| Crystal | Symmetry | System | Theory | Remark | Weakest principal silicon-29 hyperfine coupling [MHz] | ²⁹Si hyperfine parameter A2 (principal values ordered by magnitude) [MHz] | Largest-magnitude principal value of the ²⁹Si hyperfine tensor [MHz] |
|---|---|---|---|---|---|---|---|
| diamond cubic Si | Fd-3m | Sn on Si's site next to interstitial C, charge -1, spin 1/2, about Cs symmetry, nucleus: Si with 4 Si at 2.33 to 2.36 Å, 3.72 Å from the atom with the most spin, mean of 2 alike | HSE06 hybrid DFT | probably depends on the cell's size; the isotropic part lacks core polarization | -18.7 | -19.7 | -27.1 |
| low quartz (SiO2) | - | nearest-neighbor O_i–P_Si pair, charge 0, spin 1/2, about C2 symmetry, nucleus: Si with 4 O at 1.61 to 1.62 Å, 3.26 Å from the atom with the most spin, mean of 2 alike | HSE06 hybrid DFT | the isotropic part lacks core polarization | 0.33 | 0.35 | -0.76 |
| 4H-SiC | - | nearest-neighbor N_i–H_i pair, 4H polytype, charge +1, spin 1/2, about Cs symmetry, nucleus: Si with 1 N at 1.77 Å and 3 C at 1.82 to 1.88 Å, 1.77 Å from the atom with the most spin | HSE06 hybrid DFT | the isotropic part lacks core polarization | 13.3 | 14.0 | 14.3 |
| β-Si3N4 | P63/m, No. 176 | nearest-neighbor C_N–B_Si pair, charge +1, spin 1/2, on the N site with 3 Si at a mean 1.73 Å, about C1 symmetry, nucleus: Si with 4 N at 1.70 to 1.91 Å, 2.71 Å from the atom with the most spin | HSE06 hybrid DFT | the isotropic part lacks core polarization | -18.0 | -18.4 | -24.5 |
| zinc-blende Si0.5Ge0.5 | - | nearest-neighbor V_Si–V_Ge pair, an ordered alloy, charge -1, spin 1/2, about C1 symmetry, nucleus: Si with 3 Ge at 2.40 to 2.51 Å, 5.75 Å from the atom with the most spin | HSE06 hybrid DFT | the ground state is unsure; sensitive to the k-mesh; rough, as it's sensitive to the k-mesh; the isotropic part lacks core polarization | 65.5 | 65.8 | 79.3 |
| Si2N2O | Cmc21, No. 36 | nearest-neighbor V_O–C_N pair, charge 0, spin 1/2, about C1 symmetry, nucleus: Si with 1 O at 1.63 Å, 2 N at 1.72 to 1.73 Å and 1 C at 1.81 Å, 1.81 Å from the atom with the most spin | HSE06 hybrid DFT | the isotropic part lacks core polarization | 32.8 | 35.8 | 37.2 |